Calculations on the initial uptake of tricarbonyl(trimethylenemethane)ruthenium after the inhibitor butylamine (100 Pa; a layer with a one-molecule gap in each cell wherever it stays) on pair of bare Ru(0001) and, as its reference, amorphous SiO2 with 4.1 OH/nm² (P_prec = 10 Pa) with transition-state theory on rev-vdW-DF2//r2SCAN+rVV10 (no better than guessing on published processes) (remark: this method missed its lab check on sticking probabilities; first steps on ideal surfaces, not a film's selectivity; one patch of a glass that a learned potential made; the reference surface relaxed to a lower form; the slab has a lower form; this approach missed its lab check on selectivity; uptake on Ru(0001) may be too high) yield a lg of the substrate-to-substrate uptake rate ratio, Ru(0001) divided by SiO2, T = 150 °C of 8.7.